Computed values

Within DFT (PBEsol), Pt4Pd in C2/m (+1% biaxial strain in the (001) plane, other dimensions held) is found to have a mean distance to the closest neighbouring atom of 2.759 Å, a distance from platinum to the closest atom in its first coordination shell of 2.744 Å and a d_max from Pt to its first coordination shell of 2.805 Å.
Within PET-MAD-S 1.6 (machine-learned potential), ordered Ge0.5Sn2.5N4 in Pm is found to have a formation energy from the elements of 0.2 eV/atom.
Within DFT (PBEsol), 4H-GeC (-1% biaxial strain in the (0001) plane) is found to have a m_e* of 0.38 mₑ.
Within MACE-MPA-0 (machine-learned potential), MnFe2Co in P3m1 is found to have a C44 of 50.02 GPa, a Poisson's ratio (Voigt–Reuss–Hill average) of 0.256, an isotropic aggregate V_P of 5.088 km/s, a S-wave velocity of the polycrystalline material of 2.914 km/s and a Debye temperature from elastic wave velocities of 437.8 K.
Zn6S5Se in P3m1 was studied in AM05, where its m_e* equals 0.15 mₑ.
Within DFT (PBE), TiSi2C3 in P3m1 (+3% uniaxial strain along [0001]) is found to have an average strain perpendicular to the loading direction of -0.497 %.
Within DFT (PBE), ordered Ge1.5Si1.5N4 in R3 (remark: doubtful) is found to have a hole conductivity effective mass (directional harmonic mean) of 1.465 mₑ.
Within PET-OMat-S+D3(BJ) (machine-learned potential), Sn3S5Se in P3m1 (-2.25% biaxial strain in the (0001) plane) is found to have a volume per atom of 23 Å^3/atom.